r²SCAN+rVV10 run on Mg-doped polar orthorhombic ZrO2 (Pca2₁) with Mg on 3.12% of cation sites and charge-compensating vacancies on 1.56% of O sites, (111) film at -2% biaxial strain, one quasi-random Zr31MgO63 cell, single domain, axis 1 the long one and 3 along the polarization as counted from fluorite finished: frozen-ion piezoelectric stress coefficient e33 = 0.62 C/m2, piezoelectric tensor component e33, internal-displacement contribution = -2.68 C/m2, elastic stiffness coefficient C33, clamped-ion contribution = 436 GPa
PBEsol on rescaled r²SCAN geometries (VASP) run on silicon in P6_3/mmc, No. 194, substitutional Sn on the Si site at the I3 (T2) (0001) stacking fault, charge 0, relative to its site in the bulk (remark: not checked against measurements) finished: site energy ΔE in a hexagonal (ABA) stacking environment, 1.2 Å from the central plane of the planar defect = 0.009 eV, site energy ΔE in a cubic (ABC) stacking environment, 2.0 Å from the central plane of the planar defect = 0.045 eV
RPBE//r²SCAN+rVV10 run on Si0.75Ge0.25(001)-(2×1) at the Si in-plane lattice parameter (ε = −1.0%), otherwise clean, reaction Cl* + H* → HCl(g) (recombinative desorption) at the two atoms of one dimer (Si-Cl and Ge-H), 2.36 nm² cell (remark: r2SCAN+rVV10 missed its lab check on barriers; no saddle was found; one random arrangement of the alloy) finished: forward activation energy = 1.76 eV, effective energy barrier including the desorption step (largest climb from any state to any later state) = 1.81 eV
LAK on r²SCAN geometries run on amorphous mixed oxide of indium, gallium and zinc in the atomic proportions 1:4:1, Ga atom (bonded to 4 O; 3.71 Å from the defect) at interstitial H (charge -1; as a hydroxyl; nearest metals Ga at 2.6 Å, In at 2.7 Å, In at 2.8 Å, In at 2.9 Å and Zn at 2.9 Å) (remark: such values missed their lab check; a learned potential made the glass; metals trap two of the electrons, and in HSE06 such forms are almost never as stable as charge +1; includes a lasting rearrangement of the glass) finished: ⁷¹Ga QCC (C_Q) = -17.7 MHz